1. Ru substituting for one Si atom in the first atomic plane of the Si-terminated (021) surface of TiSi2 in the C49 structure, a shortest, c intermediate, b longest axis, Ru relaxes off-site: r²SCAN+rVV10 on rescaled rev-vdW-DF2 geometries (remark: the same calculation in rev-vdW-DF2 missed its lab check on pure metals; the real surface would probably be partly covered by its own adatoms) ΔE_sub (Ru from Ru(s), Si to Si(s)) 1.22 eV, solute segregation energy (zero at the corresponding site 5.4 Å deep, negative where this site is more stable) 0.04 eV
2. single H-for-Si substitution 3.8 Å under the mixed Co–Si termination of CoSi2(110): RPBE on rescaled rev-vdW-DF2 geometries (remark: the same calculation in rev-vdW-DF2 missed its lab check on pure metals) substitution energy of H for Si, H from gaseous ½ H2, Si returned to solid Si 1.99 eV
3. Ir-site Pt in amorphous Ir45Ta55, mean value over the sites sampled: RPBE on r²SCAN geometries (remark: not checked against measurements; a learned potential made the glass; only 2 sites gave a value) substitution energy with bulk Pt and bulk Ir as reference states -0.05 eV
4. substitutional Hf on a top-layer N site of the TiN(100) surface, hafnium relaxes away from the ideal site: RPBE on rescaled rev-vdW-DF2 geometries (remark: the same calculation in rev-vdW-DF2 missed its lab check on pure metals; metastable, as the impurity lies lower away from the site) substitution energy E_sub, Hf on N site, μ_Hf = μ(bulk Hf), μ_N = μ(NH3, gas) − 3/2 μ(H2) 4.71 eV, solute segregation energy (zero at the corresponding site 4.3 Å deep, negative where this site is more stable) -5.71 eV
5. Pt substituting for one Ni atom at a depth of 0.1 Å in Ni/Si-terminated NiSi(010), indexed with b < a < c: r²SCAN+rVV10 on rescaled rev-vdW-DF2 geometries (remark: the same calculation in rev-vdW-DF2 missed its lab check on pure metals) energy to replace one nickel atom with platinum, using solid platinum and ferromagnetic solid nickel as reservoirs -0.64 eV, solute segregation energy (zero at the corresponding site 5.0 Å deep, negative where this site is more stable) -0.37 eV
6. Ta-site K in amorphous TaC, mean value over the sites sampled: RPBE on r²SCAN geometries (remark: not checked against measurements; a learned potential made the glass) substitution energy with bulk K and bulk Ta as reference states 4.63 eV
7. single fluorine atom substituted into the ruthenium lattice 2.3 Å beneath the (10-11) face: r²SCAN+rVV10 on rescaled rev-vdW-DF2 geometries (remark: the same calculation in rev-vdW-DF2 missed its lab check on pure metals) F-for-Ru substitutional energy with μ(F) = E(HF, gas) − ½E(H2, gas) and μ(Ru) = E(solid Ru) per atom 4.41 eV, solute segregation energy (zero at the corresponding site 4.4 Å deep, negative where this site is more stable) 0.00 eV
8. substitutional Mg on the Si site 4.5 Å below the Mo/Si-terminated (110) surface of tetragonal MoSi2: rev-vdW-DF2 (remark: this method missed its lab check on pure metals) ΔE_sub (Mg from Mg(s), Si to Si(s)) 1.45 eV
9. Ge substituting for one Si atom at a depth of 5.0 Å in Si/Ti-terminated TiSi(210), axis convention b < c < a: BEEF-vdW on rescaled rev-vdW-DF2 geometries (remark: the same calculation in rev-vdW-DF2 missed its lab check on pure metals) ΔE_sub (Ge from Ge(s), Si to Si(s)) 0.50 eV
10. Ti-site Ga in amorphous Ti38B25N37, mean value over the sites sampled: PBEsol on r²SCAN geometries (remark: not checked against measurements; a learned potential made the glass) substitution energy with bulk Ga and bulk Ti as reference states 3.35 eV
11. Ti-site In in amorphous Ti35Al15N50, mean value over the sites sampled: DFT-r2SCAN (remark: not checked against measurements; a learned potential made the glass) substitution energy with bulk In and bulk Ti as reference states 3.63 eV
12. Ta-site Be in amorphous Ta39Al14N47, mean value over the sites sampled: RPBE on r²SCAN geometries (remark: not checked against measurements; a learned potential made the glass) substitution energy with bulk Be and bulk Ta as reference states 0.85 eV
13. Ta-site Si in amorphous TaB2, mean value over the sites sampled: DFT-r2SCAN (remark: not checked against measurements; a learned potential made the glass) substitution energy with bulk Si and bulk Ta as reference states 3.12 eV
14. Zr in place of one Si atom 3.1 Å below the Si-terminated PtSi(011) surface, axes b < a < c: rev-vdW-DF2 (remark: this method missed its lab check on pure metals) ΔE_sub (Zr from Zr(s), Si to Si(s)) -0.15 eV, solute segregation energy (zero at the corresponding site 5.1 Å deep, negative where this site is more stable) -0.45 eV
15. Pd-site Hf in amorphous Pd80Si20, mean value over the sites sampled: RPBE on r²SCAN geometries (remark: not checked against measurements; a learned potential made the glass) substitution energy with bulk Hf and bulk Pd as reference states -1.41 eV
16. MnP-type RhSi(011) slab with one Ir-for-Si substitution 1.4 Å from its Si-terminated surface, indexed with b < a < c: RPBE on rescaled rev-vdW-DF2 geometries (remark: the same calculation in rev-vdW-DF2 missed its lab check on pure metals) ΔE_sub (Ir from Ir(s), Si to Si(s)) 3.01 eV, solute segregation energy (zero at the corresponding site 4.2 Å deep, negative where this site is more stable) -0.58 eV
17. Zr in place of one Mo atom 2.5 Å below the Mo(111) surface: r²SCAN+rVV10 on rescaled rev-vdW-DF2 geometries (remark: the same calculation in rev-vdW-DF2 missed its lab check on pure metals) ΔE_sub (Zr from Zr(s), Mo to Mo(s)) 0.27 eV, solute segregation energy (zero at the corresponding site 5.2 Å deep, negative where this site is more stable) 0.13 eV
18. H in place of one Ni atom 4.4 Å below the Ni-terminated δ-Ni2Si(100) surface, axes b < a < c, H sits at the side of the vacancy, whose formation is included: rev-vdW-DF2 (remark: this method missed its lab check on pure metals; the clean slab may be magnetic) E_subst(H_Ni) relative to ½ H2(g) and ferromagnetic Ni(s) 1.75 eV
19. Ta-site Pd in amorphous Ta4N, mean value over the sites sampled: PBEsol on r²SCAN geometries (remark: not checked against measurements; a learned potential made the glass) substitution energy with bulk Pd and bulk Ta as reference states 0.36 eV
20. Cu-site P in amorphous Cu50Zr50, mean value over the sites sampled: PBEsol on r²SCAN geometries (remark: not checked against measurements; a learned potential made the glass) substitution energy with bulk P and bulk Cu as reference states -2.48 eV
21. Hf in place of one Al atom 4.2 Å below the Al/Ru-terminated RuAl(110) surface: rev-vdW-DF2 (remark: this method missed its lab check on pure metals) ΔE_sub (Hf from Hf(s), Al to Al(s)) -0.42 eV
22. W-site Sb in amorphous WSi2, mean value over the sites sampled: DFT-r2SCAN (remark: not checked against measurements; a learned potential made the glass) substitution energy with bulk Sb and bulk W as reference states 3.14 eV
23. single As_Al defect 5.7 Å beneath the Al-terminated NiAl(100) surface: r²SCAN+rVV10 on rescaled rev-vdW-DF2 geometries (remark: the same calculation in rev-vdW-DF2 missed its lab check on pure metals; the clean slab may be magnetic; run without spin, though it may be magnetic) substitutional impurity formation energy (μ_As set by gaseous AsH3 minus 3/2 H2, μ_Al by bulk solid Al) 1.21 eV
24. Rh in place of one Al atom 4.0 Å below the Al-terminated Al3Ti(110) surface, Rh relaxes off the site: RPBE on rescaled rev-vdW-DF2 geometries (remark: the same calculation in rev-vdW-DF2 missed its lab check on pure metals) ΔE_sub (Rh from Rh(s), Al to Al(s)) 0.32 eV